{"compound": "NaNCO", "space_group": "Cmcm", "method": "rVV10", "enthalpy of formation [eV per atom]": -0.30}
{"compound": "Sn3Ti3CoSeS", "space_group": "P-6", "method": "r²SCAN", "enthalpy of formation [eV per atom]": -0.24}
{"compound": "ordered SnS₀.₄Se₀.₆", "space_group": "I4/mmm, tetragonal", "method": "PBEsol", "enthalpy of formation [eV per atom]": -0.44}
{"compound": "WPt₆Ti₅", "space_group": "Cmmm, orthorhombic", "method": "r²SCAN-L", "remark": "doubtful: it includes the strain energy of another functional's geometry", "enthalpy of formation [eV per atom]": -0.76}
{"compound": "Cs2NaNbOF5", "space_group": "I4mm", "method": "TM", "remark": "doubtful: it includes the strain energy of another functional's geometry", "enthalpy of formation [eV per atom]": -2.90}
{"compound": "Li₂HgSiS₂Se₂", "space_group": "Fmm2, orthorhombic", "method": "HSE06", "enthalpy of formation [eV per atom]": -0.90}
{"compound": "In₂Al₂NP₃", "space_group": "Pmm2, orthorhombic", "method": "PBEsol", "enthalpy of formation [eV per atom]": -0.38}
{"compound": "Sr₂OSe", "space_group": "P4/nmm, tetragonal", "method": "SevenNet-0 (machine-learned potential)", "enthalpy of formation [eV per atom]": -2.34}
{"compound": "Mn2CoPd9", "space_group": "P4/mmm", "method": "PET-OMat-S (machine-learned potential)", "enthalpy of formation [eV per atom]": -0.16}
{"compound": "Pb4Hf3O10", "space_group": "I4/mmm", "method": "MACE-MPA-0 (machine-learned potential)", "enthalpy of formation [eV per atom]": -2.51}
{"compound": "Ba₂Ga₂O₅", "space_group": "Imma, orthorhombic", "method": "LDA", "remark": "doubtful: it includes the strain energy of another functional's geometry", "enthalpy of formation [eV per atom]": -2.51}
{"compound": "ZrTeBrI", "space_group": "R3m, rhombohedral", "method": "PET-OMat-S+D3(BJ) (machine-learned potential)", "enthalpy of formation [eV per atom]": -0.74}
{"compound": "TiRu3", "space_group": "Imm2", "method": "PET-OMat-S (machine-learned potential)", "enthalpy of formation [eV per atom]": -0.22}
{"compound": "RePd₁₂", "space_group": "Im3̄, cubic", "method": "HSE06", "enthalpy of formation [eV per atom]": 0.02}
{"compound": "Fe₄IrGa₅", "space_group": "P4/mmm, tetragonal", "method": "PET-OMat-S (machine-learned potential)", "enthalpy of formation [eV per atom]": -0.11}
{"compound": "covellite CuS", "space_group": "P6₃/mmc, hexagonal", "method": "HSE06", "remark": "doubtful: it includes the strain energy of another functional's geometry", "enthalpy of formation [eV per atom]": -0.25, "measured": "formation enthalpy -53.1 kJ/mol (covellite, 298.15 K)"}
{"compound": "W₂TiS₆", "space_group": "P6̄m2, hexagonal", "method": "optB88-vdW", "remark": "doubtful: it includes the strain energy of another functional's geometry", "enthalpy of formation [eV per atom]": -1.14}
{"compound": "BaIn₆Pb₂", "space_group": "P4/mmm, tetragonal", "method": "optPBE-vdW", "enthalpy of formation [eV per atom]": -0.13}
{"compound": "Mo2N", "space_group": "P42/mnm", "method": "PET-MAD-S 1.6 (machine-learned potential)", "enthalpy of formation [eV per atom]": -0.31, "measured": "Mo2N (phase not stated): formation enthalpy -19.5 kcal/mol (298.15 K, combustion calorimetry)"}
{"compound": "NbNi₂Al", "space_group": "P4/mmm, tetragonal", "method": "rSCAN", "enthalpy of formation [eV per atom]": -0.44}
{"compound": "Pd₃TaTeSe₇", "space_group": "Pm, monoclinic", "method": "HSE06+D3(BJ)", "enthalpy of formation [eV per atom]": -0.45}
{"compound": "Hf6PtSn", "space_group": "P-3", "method": "r²SCAN", "enthalpy of formation [eV per atom]": -0.44}
{"compound": "Ag₂Se₃", "space_group": "R3̄m, rhombohedral", "method": "LDA", "enthalpy of formation [eV per atom]": 0.01}
{"compound": "RuFe₂AlC", "space_group": "P4/mmm, tetragonal", "method": "r²SCAN", "remark": "doubtful", "enthalpy of formation [eV per atom]": -0.06}
{"compound": "CuInOTe", "space_group": "P4/nmm, tetragonal", "method": "PBEsol", "enthalpy of formation [eV per atom]": -0.61}
{"compound": "YCo₂Ga₂", "space_group": "I4/mmm, tetragonal", "method": "RPA@r²SCAN", "enthalpy of formation [eV per atom]": -0.42}
{"compound": "WReS₄", "space_group": "P6̄m2, hexagonal", "method": "PET-OMAD-S (machine-learned potential)", "remark": "doubtful: it includes the strain energy of another functional's geometry", "enthalpy of formation [eV per atom]": -0.62}
{"compound": "Hf₂CN₄", "space_group": "P3̄m1, trigonal", "method": "LDA", "enthalpy of formation [eV per atom]": -1.39}
{"compound": "TaSn₂PtS₈", "space_group": "P2/m, monoclinic", "method": "TPSS", "remark": "doubtful: it includes the strain energy of another functional's geometry", "enthalpy of formation [eV per atom]": -0.47}
{"compound": "CsK₂TlCl₄", "space_group": "P2/m, monoclinic", "method": "LDA", "enthalpy of formation [eV per atom]": -1.85}
{"compound": "TiHfCr", "space_group": "Imma, orthorhombic", "method": "r²SCAN", "enthalpy of formation [eV per atom]": 0.19}
{"compound": "CdNbPt₂", "space_group": "P4/mmm, tetragonal", "method": "PET-OMAD-S (machine-learned potential)", "enthalpy of formation [eV per atom]": -0.52}